Simulation summary

Compound  Space group  Functional  Shear modulus G [GPa]  Tensile modulus [GPa]  Poisson's ratio  Crystal density [g/cc]  Bulk modulus under hydrostatic loading [GPa]  Universal anisotropy index (5G_V/G_R + K_V/K_R − 6)
Y6Ge2SiTe3  C2/m, no. 12  r2SCAN+rVV10  43.3  107  0.23  5.51  66.0  0.71
NiMnF6  R-3, no. 148  r2SCAN+U  39.6  89.5  0.13  4.12  35.5  2.7